* vacant O site near the interface of SiO₂ on 4H-SiC (0001) and (000-1), 0.7 Å into the amorphous SiO2 from interface 2, the C face, (000-1), of 4H-SiC against SiO2, at a site bonded to 1 C + 1 Si: HISS (remark: one site in one model; one charge is only metastable; the same calculation in HSE06 missed its lab check) +1/0 trap level above the valence band edge of 4H-SiC -0.26 eV, 0/-1 trap level above the valence band edge of 4H-SiC 4.42 eV